Computed values

r²SCAN+U+rVV10 predicts that monoclinic NaTiI4 in P2/m has a distance between the nearest titanium and iodine atoms of 2.79 Å and a distance between the nearest sodium and iodine atoms of 3.10 Å.

DFT-r2SCAN gives monoclinic Co5Ni3Al18 in Cm a distance between the nearest cobalt and aluminum atoms of 2.36 Å and a distance between the nearest nickel and aluminum atoms of 2.36 Å.

r²SCAN+rVV10 gives triclinic C9H10ClCuNO3P in P-1 a distance between the nearest nitrogen and copper atoms of 1.91 Å and a distance between the nearest hydrogen and chlorine atoms of 2.06 Å.

DFT-r2SCAN gives hexagonal Ca4Cu3Zn2As5 in P6_3/mmc a distance between the nearest copper and arsenic atoms of 2.40 Å, a distance between the nearest zinc and arsenic atoms of 2.52 Å and a distance between the nearest calcium and arsenic atoms of 3.01 Å.

DFT-r2SCAN predicts that CaPd6Bi in P4/mmm has a distance between the nearest palladium and bismuth atoms of 2.86 Å, a shortest Pd–Pd bond length of 2.86 Å and a distance between the nearest calcium and palladium atoms of 2.90 Å.

DFT-r2SCAN predicts that orthorhombic CaFeN3 in Pmma has a shortest N–N bond length of 1.16 Å, a distance between the nearest iron and nitrogen atoms of 1.79 Å and a distance between the nearest calcium and nitrogen atoms of 2.49 Å.

DFT-r2SCAN predicts that orthorhombic TiTaMo4 in Cmmm has a shortest Mo–Mo bond length of 2.68 Å, a distance between the nearest tantalum and molybdenum atoms of 2.78 Å and a distance between the nearest titanium and molybdenum atoms of 2.78 Å.

DFT-r2SCAN gives tetragonal Bi2MgO4 in P4_2/mbc a distance between the nearest bismuth and oxygen atoms of 2.05 Å and a distance between the nearest magnesium and oxygen atoms of 2.09 Å.

r²SCAN+rVV10 gives monoclinic AuSnGeTe3 in P2_1/m a distance between the nearest gold and tellurium atoms of 2.66 Å, a distance between the nearest germanium and tellurium atoms of 2.88 Å and a distance between the nearest tin and tellurium atoms of 3.00 Å.

DFT-r2SCAN predicts that orthorhombic Y2OSe2 in Pnma has a distance between the nearest yttrium and oxygen atoms of 2.23 Å and a distance between the nearest yttrium and selenium atoms of 2.79 Å.

r²SCAN+U predicts that FeScO3 in Pnma has a distance between the nearest iron and oxygen atoms of 1.97 Å and a distance between the nearest scandium and oxygen atoms of 2.06 Å.

DFT-r2SCAN predicts that rhombohedral Ba3Rh6PtB2 in R-3m has a distance between the nearest rhodium and boron atoms of 2.17 Å, a distance between the nearest rhodium and platinum atoms of 2.85 Å, a distance between the nearest barium and rhodium atoms of 3.17 Å and a distance between the nearest barium and platinum atoms of 3.30 Å.

DFT-r2SCAN gives monoclinic Ba8PdPtAu2 in P2/m a distance between the nearest barium and platinum atoms of 3.15 Å, a distance between the nearest barium and palladium atoms of 3.18 Å and a distance between the nearest barium and gold atoms of 3.27 Å.

DFT-r2SCAN predicts that monoclinic Ti2PdSi2 in C2/m has a shortest Si–Si bond length of 2.28 Å, a distance between the nearest palladium and silicon atoms of 2.34 Å and a distance between the nearest titanium and silicon atoms of 2.59 Å.

r²SCAN+U predicts that orthorhombic MnGaF5 in Immm has a distance between the nearest gallium and fluorine atoms of 1.86 Å and a distance between the nearest manganese and fluorine atoms of 2.01 Å.

DFT-r2SCAN predicts that KCa2Fe4As4F2 in I4/mmm has a distance between the nearest calcium and fluorine atoms of 2.34 Å, a distance between the nearest iron and arsenic atoms of 2.42 Å and a distance between the nearest potassium and arsenic atoms of 3.46 Å.